Simulation summary

Formula & Space group & Case & Theory & Remark & Result \\
\hline
Lu5C & R-3m & - & r2SCAN meta-GGA & - & incompressibility 55 GPa \\
Cd6SeS5 & P-62m & - & mBJ & - & m$_{e}$* 0.17 m₀ \\
CaMnBrCl5 & P1 & - & HSE06 hybrid DFT & - & calculated band gap 1.71 eV \\
C$_{3}$GeSi$_{10}$ & #160 & - & r2SCAN meta-GGA & - & theoretical density 2.888 g/cc; average distance from each atom to its closest neighbor 2.084 Å; lattice parameter a 3.513 Å; unit-cell parameter c 62.88 Å; ⟨d⟩ from the C site to its 4 NNs 2.014 Å \\
CsIrTe$_{2}$ & #194 & - & HSE06 hybrid DFT & - & calculated minimum direct band gap 1.626 eV \\
Ga$_{2}$AlP$_{2}$As & #119 & at 2 GPa & r2SCAN meta-GGA & without LO-TO splitting & highest-frequency Γ mode without LO–TO splitting 449 cm^-1 \\
CuPN2 & I-42d & - & GW (G₀W₀@HSE06) & - & calculated band gap 3.27 eV \\
Sn$_{4}$Zn$_{2}$S$_{3}$Se$_{3}$ & #156 & - & r²SCAN+SOC & doubtful: the gap is so narrow that the bands may be inverted & direction-averaged hole mass m$_{h}$ (harmonic mean) 0.376 m₀ \\
MgAg$_{3}$B & #194 & - & r2SCAN meta-GGA & - & density of states within about 0.2 eV of the Fermi energy 0.152 states/eV per atom \\
LaPbO2Br & I4mm & - & mTASK & - & m$_{e}$* 0.52 m₀ \\
calcium zinc oxysulfide (CaZnOS) & #186 & - & DFT (PBEsol) & - & max. Γ phonon freq. (computed cell) 604.9 cm^-1 \\
PtAg$_{3}$ & #221 & at 4 GPa & OFR2 & doubtful & density of states within about 0.2 eV of the Fermi energy 0.279 states/eV per atom \\
GeSi$_{5}$N$_{8}$ & #216 & uniaxially strained by -0.8% along [111] & r²SCAN+D3(BJ)-ATM & - & elastic strain energy 1.277 meV/atom; uniaxial stress σ (positive in tension) -6.076 GPa \\
Sc$_{2}$InAlN$_{4}$ & #160 & - & rev-vdW-DF2 & - & atomic volume 11.1 Å3/atom \\
gamma-titanium monoaluminide & - & - & OFR2 & - & density of states within about 0.2 eV of the Fermi energy 0.851 states/eV per atom; average v$_{F}$ 3.827 10⁵ m/s \\
ferroelectric LiTaO3 & R3c & +1.5% uniaxial strain along [0001] & r2SCAN meta-GGA & without LO-TO splitting & highest-frequency Γ mode without LO–TO splitting 911 cm^-1 \\
Ga2Sb & P63/mmc & - & rSCAN & - & atomic volume 22.0 Å3/atom \\
Ga$_{2}$AlSb$_{2}$As & #44 & - & SevenNet-0 (machine-learned potential) & - & formation energy from the elements -0.24 eV atom⁻¹ \\
HfZrCGe & #187 & - & HSE06 hybrid DFT & - & calculated band gap 0.00 eV \\
Mg$_{3}$ZnS$_{3}$Te & #160 & - & DFT (PBEsol) & without LO-TO splitting & highest-frequency Γ mode without LO–TO splitting 329 cm^-1 \\
ZnIn$_{2}$ & #65 & - & r²SCAN+D3(BJ) & - & atomic volume 21.8 Å3/atom \\
AgHg2GaSe4 & I-42m & - & DFT-LDA & - & atomic volume 25.9 Å3/atom \\
Au$_{3}$NbSe$_{2}$Te$_{2}$ & #35 & - & DFT (PBEsol) & - & incompressibility 34 GPa \\
Li4CuNBrCl & Imm2 & - & DFT (PBEsol) & without LO-TO splitting & highest-frequency Γ mode without LO–TO splitting 785 cm^-1 \\
VPbO2 & R-3m & +2% uniaxial strain along [1-100] & r2SCAN meta-GGA & without LO-TO splitting & highest-frequency Γ mode without LO–TO splitting 520 cm^-1 \\
alpha-RbN3 & I4/mcm & - & BEEF-vdW & - & atomic volume 20.4 Å3/atom \\
Pd$_{5}$Al & #12 & - & DFT (PBEsol) & - & density of states within about 0.2 eV of the Fermi energy 0.821 states/eV per atom; isotropic shear modulus μ (Hill approximation) 54.57 GPa; E$_{Hill}$ 149.9 GPa; Poisson's ratio ν$_{H}$ in the Hill approximation 0.373; longitudinal sound velocity v$_{l}$ (polycrystalline) 5.003 km/s; transverse sound velocity v$_{t}$ of the polycrystalline aggregate 2.250 km/s \\
HfTi$_{2}$N$_{2}$ & #71 & - & r2SCAN meta-GGA & - & formation energy from the elements -1.68 eV atom⁻¹ \\
Pb2AlTaO6 & Fm-3m & - & DFT (PBEsol) & - & m$_{e}$* 0.26 m₀ \\
NiAs-type palladium monotelluride & - & under biaxial strain of +2.4% in the (10$\bar{1}$0) plane & PET-MAD-S 1.6 (machine-learned potential) & - & lowest ω$_{opt}$(Γ) (< 0 if imaginary) 60.10 cm^-1 \\
AgCd$_{2}$GaTe$_{4}$ & #121 & under biaxial strain of +0.5% in the (001) plane & r2SCAN meta-GGA & without LO-TO splitting & highest-frequency Γ mode without LO–TO splitting 194 cm^-1 \\
Sc4O2SbTe & P-6m2 & - & r2SCAN meta-GGA & - & atomic volume 17.0 Å3/atom \\